{"formula": "CaO₆RuSr₂", "sg": "I4/m, no. 87", "case": "-1.6% (001) biaxial strain", "xc": "HSE12s", "magnetic moment per atom [μ_B/atom]": 0.20}
{"formula": "GaGdRh", "sg": "P6̄2m, no. 189", "case": "at the lattice parameters of LaRhGa", "xc": "LDA+U+SOC", "N(E) within ~0.2 eV of EF [states/eV per atom]": 0.736, "largest local magnetic moment (spin contribution) [Bohr magnetons]": 6.904, "magnitude of the largest atomic orbital magnetic moment [Bohr magnetons]": 0.006}
{"formula": "Al₈NiPd₇", "sg": "Cm, no. 8", "xc": "r²SCAN", "average volume per atom [Å3/atom]": 15.0}
{"formula": "PbPt₂Si₂", "sg": "P6₃/mmc, no. 194", "xc": "HSE", "average volume per atom [Å3/atom]": 18.4}
{"formula": "RuNi5Si6", "sg": "Pmm2", "xc": "mBEEF", "average volume per atom [Å3/atom]": 11.5}
{"formula": "AlPt₇", "sg": "Fm3̄m, no. 225", "xc": "GGA-PBEsol", "formation energy from the elements [eV per atom]": -0.34}
{"formula": "PdSe", "sg": "P6₃/mmc, no. 194", "xc": "r²SCAN", "N(E) within ~0.2 eV of EF [states/eV per atom]": 0.488, "average vF [10⁵ m/s]": 4.447}
{"formula": "orthorhombic tridymite (O₂Si)", "sg": "C222₁, no. 20", "case": "+2% strain along [100], no Poisson relaxation", "xc": "HSE", "remark": "doubtful", "directionally averaged hole effective mass (harmonic mean) [mₑ]": 2.224}
{"formula": "CoGe2", "sg": "Cmce", "xc": "GGA-PBEsol", "average volume per atom [Å3/atom]": 14.1}
{"formula": "spinel GeNi₂O₄", "xc": "r²SCAN", "computed energy gap [eV]": 2.21}
{"formula": "ordered CsInAs₀.₇₅P₀.₂₅", "sg": "P1, no. 1", "xc": "r2SCAN+SOC", "remark": "doubtful", "directionally averaged hole effective mass (harmonic mean) [mₑ]": 1.486}
{"formula": "ordered Mg₀.₁₂₅Hg₀.₈₇₅S₀.₅Se₀.₅", "sg": "P3m1, no. 156", "xc": "GGA-PBEsol", "average volume per atom [Å3/atom]": 26.8}